With rev-vdW-DF2, we obtain for adsorbed F on Si-terminated tetragonal WSi2(112) (4 F adatoms per cell (4.8 nm⁻²), the most weakly bound one in its preferred site while the rest remain adsorbed) a largest displacement of a host atom (in the cell, from all its F atoms together) of 0.08 Å and a strain energy of the host lattice (in the cell, from all its F atoms together) of 0.17 eV. Calculations on a loss peak (mostly the O-H stretch of weakly hydrogen-bonded OH bonded to Si; the lower in wavenumber of 2 such) in the infrared difference spectrum (after less before, reacting groups only, field normal to the surface, 20 cm-1 line width) of the step O-H* + GaMe3 → O-GaMe2* + CH4 on hydroxylated α-cristobalite SiO2(101) (single silanols, 4.9 OH/nm²) (1.6 nm² per periodic cell) with r2SCAN+rVV10 (remark: not checked against measurements; the product may have lower forms) yield an infrared intensity lost (per cell, as that of one line of the same height) of 18 km/mol. Calculations on the wet-etch scission of the Si-O bond in the silicon oxynitride cluster Si(NH2)(OH)2-OSiH3 by HF plus HCl (with 3 extra water molecules treated explicitly, 1 mol L⁻¹ preassembled etchant, via an associative pathway) with ωB97M-V/C-PCM//B3LYP-D4 (remark: this method missed its lab check; the change with temperature is unreliable; probably overstates the barrier, as another protonated group would leave first) yield a log10 of the Eyring rate per bond in s⁻¹ (80 °C, 1 mol/L of preassociated etchant) of 8.4. Calculations on the gas-phase reaction between Ta(CH3O)5 and CH3 yielding Ta(CH3O)4(HCHO) and CH4 by abstraction with transition-state theory with Eckart tunneling on r2SCAN-D4//ωB97X-D3(BJ) (remark: not checked against measurements) yield a log10 of the rate constant in cm³ molecule⁻¹ s⁻¹ (100 °C, high-pressure limit) of -16.6, a log10 of the rate constant in cm³ molecule⁻¹ s⁻¹ (200 °C, high-pressure limit) of -16.1, a log10 of the rate constant in cm³ molecule⁻¹ s⁻¹ (300 °C, high-pressure limit) of -15.7 and a log10 of the rate constant in cm³ molecule⁻¹ s⁻¹ (400 °C, high-pressure limit) of -15.3. With r²SCAN, we obtain for an O atom (bonded to 2 In, 1 Ga and 1 Zn; 3.44 Å from the defect) at interstitial H (charge +1; as a hydroxyl; nearest metals In at 2.5 Å, In at 2.6 Å, Ga at 2.6 Å, Zn at 2.7 Å and In at 2.7 Å) in a-InGaZnO (In:Ga:Zn = 2:1:3) (remark: not checked against measurements; a learned potential made the glass; without the cell's charged background, about 0.2 eV higher per unit of positive charge; with the core hole its sign may differ) an initial-state O 1s binding-energy shift (relative to its element's mean in the defect-free film) of 0.12 eV and an initial-state O 1s binding-energy shift (relative to the same atom without the defect) of 0.11 eV. With B3LYP-D4/C-PCM, we obtain for the intermediate in the aqueous cleavage of the Si-O bond of Si(OH)3-OC(O)CH3 (a cluster model of deposited SiO2) by water (3 further explicit waters, in pure water, associative path; at this point: adduct) a Si-O distance (bond to the leaving group) of 1.849 Å. With r2SCAN with semicore states, we obtain for a Ga atom (bonded to 4 O at 1.79 to 1.89 Å) in amorphous In-Ga-Zn oxide (In:Ga:Zn = 4:1:1) (defect-free, quenched sample 6) (remark: such values missed their lab check; a learned potential made the glass) a quadrupole coupling C_Q of ⁷¹Ga of 22.8 MHz. Calculations on diffusion of Si-site Te via Si vacancies in 3C-silicon carbide (F-43m) (path: the lowest for long-range travel, charge 0) with PBEsol (remark: depends on the cell's size; not checked against measurements) yield a lowest principal value of the saddle's elastic dipole less the ground state's orientation average (positive if it expands the crystal) of 2.7 eV, a middle principal value of the saddle's elastic dipole less the ground state's orientation average (positive if it expands the crystal) of 19.4 eV and a highest principal value of the saddle's elastic dipole less the ground state's orientation average (positive if it expands the crystal) of 28.1 eV. With r2SCAN+rVV10//rev-vdW-DF2, we obtain for the reaction Ni(EtCp)* → Ni* + (EtCp)* on Al-terminated NiAl(100) (remark: the same calculation in rev-vdW-DF2 missed its lab check) an activation barrier from the adsorbed reactant of 1.74 eV. With rev-vdW-DF2, we obtain for the C2H5-covered Al/Cu-terminated η2-CuAl(001) surface (axes b < c < a) (slab cell with a surface area of 1.23 nm²) a work function (6.5 per nm²) of 4.49 eV, a mean Bader charge per adsorbate (6.5 per nm²) of -0.68 e, a work function (8.1 per nm²) of 4.50 eV and a mean Bader charge per adsorbate (8.1 per nm²) of -0.66 e. With ωB97M-V//r2SCAN+rVV10, we obtain for the reaction Al(CH3)3(g) → Al(CH3)2* + CH3* (dissociative adsorption; Al(CH3)2 goes to the Sb atom and CH3 to the Ga atom) at two bonded surface atoms (bare Ga and bare Sb) on unpassivated clean GaSb(110) surface (in-plane supercell area 1.58 nm²) (remark: not checked against measurements) an adsorption energy before reaction (negative if bound) of -0.86 eV and a reaction energy (from the separated reactants to the product) of -1.20 eV. With r2SCAN molecular dynamics, we obtain for one impact of a neutral 75 eV Ar atom on clean (111) surface of copper (impact along the surface normal, aimed at 0.1 Å from the centre of the broadest gap between the top-lying atoms, b = 1.36 Å and b = 1.47 Å relative to two top Cu atoms, slab at 0 K) (remark: not checked against measurements; one trajectory, not a mean) a number of the slab's bonds left broken of 0.00.